DFT results

## α-cristobalite SiO2(101) with 4.9 single silanols per nm², band of the Si-O stretch of OH bonded to Si (mixed with the motion of the slab's own bonds; the higher in wavenumber of 2 such; one mode per cell) at the reacting site after the step Hf-O-H* + ZrCl4 → Hf-O-ZrCl3* + HCl (earlier: HfCl4 binds at O-H and loses Cl as HCl, then H2O replaces the grafted group's Cl with OH, releasing HCl (three times)), 1.6 nm² cell
GGA-PBEsol results
remark: not checked against measurements; the product may have lower forms; rough, from few k-points
in-plane infrared intensity I_x + I_y per cell: 23 km/mol

## Si(100)-(2×1), with one H on each dimer atom, band of the antisymmetric deformation of CH3 bonded to C (2 modes per cell) at the reacting site after the step Si-H* + Hf(NEtMe)4 → Si-NEtMe* + HfH(NEtMe)3, 1.2 nm² cell
r2SCAN+rVV10 results
remark: not checked against measurements; this method's intensities are noisy on Si and Ge, and weak ones by twofold or more; the product may have lower forms
per-cell infrared absorption intensity for light polarized normal to the surface: 6.2 km/mol

## β-Si₃N₄(0001) with 6.0 NH₂/nm² and 6.0 NH/nm², band of the scissor of NH2 bonded to N (mixed with the wag of NH2 bonded to N; one mode per cell) at the reacting site after the step N-MoF5* + N2H4 → N-MoF4(NHNH2)* + HF (earlier: MoF6 binds at N-H and loses F as HF; one surface proton had also moved), computational cell 1.5 nm² in area
GGA-PBEsol results
remark: not checked against measurements; the product may have lower forms
per-cell infrared absorption intensity for light polarized normal to the surface: 16 km/mol